Calculated properties

compound & space group & system & functional & remark & E$_{surf}$ [J/m2] \\
\hline
Mg$_{2}$CdZnSe$_{4}$ & I$\bar{4}$2m & (100) facet, 8.9 Å film & PBEsol & - & 1.1 \\
Mg$_{2}$ScZn & P4mm & (110) facet, 13.3 Å film & r²SCAN-L & doubtful: it includes the strain energy of another functional's geometry & 0.9 \\
Sr2In2O5 & C2/m & (100) surface, 9.6 Å film & mBEEF & doubtful: it includes the strain energy of another functional's geometry & 0.5 \\
Ti4RhCo & P4/mmm & (101) surface, 11.4 Å film & r²SCAN+rVV10 & doubtful: it includes the strain energy of another functional's geometry & 2.7 \\
CmO2 & Fm-3m & (311) surface, 9.7 Å film & PBEsol & - & 1.4 \\
LiCNS & Pnma & (010) facet, 9.1 Å film & r²SCAN & - & 0.2 \\
Y$_{2}$AuZn & Fm$\bar{3}$m & (110) facet, 10.0 Å film & HSE06 & doubtful: it includes the strain energy of another functional's geometry & 1.1 \\
YTi$_{2}$Ir$_{2}$ & I4/mmm & (100) facet, 6.3 Å film & PBEsol & - & 2.0 \\
MgVO$_{3}$ & Cmcm & (010) facet, 5.1 Å film & PET-OMat-S+D3(BJ) (machine-learned potential) & - & 1.0 \\
AuAgIn$_{4}$ & P4/mmm & (101) facet, 11.3 Å film & r²SCAN & - & 0.6 \\
LaRu2GeP & I4mm & (100) surface, 4.1 Å film & r²SCAN+SOC & - & 1.8 \\
IrK$_{2}$Cl$_{2}$Br$_{4}$ & C2/m & (001) facet, 17.5 Å film & SevenNet-0 (machine-learned potential) & - & 0.1 \\